the prereaction adduct in the vapor-phase silylation NiCl2 + SiHCl3 → Ni(SiCl3)Cl + HCl (spin triplet) was studied in PW6B95-D3(BJ)//ωB97X-D3(BJ) (remark: not checked against measurements), where its H_rel (298 K, separated reactants as zero) equals -31.6 kJ/mol.
Within ωB97M-V/SMD//B3LYP-D4 with no outer waters, the aqueous conversion of [WO2(C6H4NO2)(OH)2]⁻ (distorted octahedral, singlet, ligand bound by 1 carboxyl O and 1 ring N) to [WO3(C6H4NO2)]⁻ (trigonal bipyramidal, singlet, ligand bound by 1 carboxyl O and 1 ring N) (balanced by liquid water; ligand, in any protonation state: picolinate) (remark: not checked against measurements) is found to have a ΔG° at 25 °C of 13.8 kJ/mol.